Within r²SCAN, LaPdGe2Si [I4mm] is found to have a formation energy of -0.72 eV per atom.
Within SCAN+rVV10, Si substituting for Sb (site 3 of 6) in InGa2Sb3 [P3m1] (1 in 18) (remark: doubtful: it includes the strain energy of another functional's geometry) is found to have a substitution energy of 0.76 eV.
A sheet of TiS2 [C2/m] (3 layers) was studied in rVV10, where its cleavage energy equals 0.43 J/m².
Within GGA-PBEsol, a (100) thin film of NiAl2 (about 13 Å thick ({111} on the underlying cubic axes), with In for the outermost Al) (remark: doubtful: the cells may differ in a second way, such as a distortion that only some of them made, so their differences needn't come from the stated change) is found to have a mean distance to the nearest neighbour of 2.520 Å, a height between the outermost atoms of 12.48 Å and a distance from a replaced site to the nearest atom of the rest of the film of 2.911 Å.
N substituting for O in La3SnO2 [I4/mmm] (1 in 10) was studied in r²SCAN, where its substitution energy equals 2.73 eV.
The (010) surface of MgPb3S3Se [Cm] (6.1 Å film) was studied in r²SCAN+rVV10, where its ionization energy equals 4.80 eV.
Within SCAN+rVV10, a Hf substitutional on Y in La2Y2Lu2O9 [P-3m1] (1 in 6) (remark: doubtful: it includes the strain energy of another functional's geometry) is found to have a substitution energy of 1.73 eV.
Sc2MnRh3 [P-3m1] was studied in PBEsol+DMFT, where its largest lasting moment of a d shell in the paramagnet equals 3.958 μB and its largest instantaneous moment of a d shell equals 4.059 μB.